Computed values

LDA predicts that LiMgBN<sub>2</sub> [I-4m2, no. 119] has a compression modulus of 82 GPa.

SevenNet-0 (machine-learned potential) gives EuAgTeF [P4/nmm, no. 129] a compression modulus of 53 GPa.

r2SCAN gives Rb<sub>4</sub>ZrTiSb<sub>4</sub> [I222, no. 23] a compression modulus of 17 GPa.

PBEsol predicts that SrO<sub>3</sub> [P-42<sub>1</sub>m, no. 113] has a compression modulus of 80 GPa.

Stillinger-Weber (force field) gives Cd<sub>4</sub>HgS<sub>4</sub>Te [Imm2, no. 44] a compression modulus of 58 GPa.

PET-OMat-S (machine-learned potential) gives Ba<sub>2</sub>NiPdO<sub>6</sub> [R3, no. 146] a compression modulus of 76 GPa.

PET-OMat-S (machine-learned potential) predicts that SrNiPdSi [P6<sub>3</sub>mc, no. 186] has a compression modulus of 69 GPa.

SevenNet-l3i5 (machine-learned potential) predicts that NaIn<sub>2</sub>Br<sub>3</sub> [C2/m, no. 12] (C2 configuration, 50% heteroatomic pairs) has a compression modulus of 13 GPa.

PBEsol predicts that TiBi<sub>2</sub>Sb [Cmc2<sub>1</sub>, no. 36] has a compression modulus of 73 GPa.

PET-OMat-S (machine-learned potential) gives Co2Fe4Ni3 [C2/m] a compression modulus of 126 GPa.

PBEsol predicts that Fe6Co3PdNi2 [P4/mmm] has a compression modulus of 203 GPa.

PBEsol gives CaMgAg<sub>2</sub>Au<sub>3</sub> [C2, no. 5] a compression modulus of 95 GPa.